Computed values

| Compound | Space group | Theory | Calculated band gap [eV] | lab value |
|---|---|---|---|---|
| As₂Te₂Se | No. 166 | HSE06+D3 | 0.70 | As2Te2Se (amorphous): optical gap 0.89 eV (optical absorption edge) |
| Ta₂Ba₄O₉ | No. 165 | G0W0 with spin-orbit coupling | 5.69 | - |